Calculations on the band of the Si-O stretch of O bonded to Hf and Si (one mode per cell) at the reacting site before the step O-H* + O-Hf(OH)3* → (O)2Hf(OH)2* + H2O (earlier: HfCl4 binds at O-H and loses Cl as HCl, then H2O replaces the grafted group's Cl with OH, releasing HCl (three times)) on amorphous SiO₂ slab bearing 4.1 OH per square nanometer of surface (1.5 nm² supercell) with r²SCAN+rVV10 (remark: such values missed their lab check in r2SCAN+rVV10; one small patch, and a learned potential made the glass) yield a harmonic wavenumber of 1106 cm⁻¹ and a harmonic frequency ω of the deuterated analog (D for H) of 1109 cm⁻¹.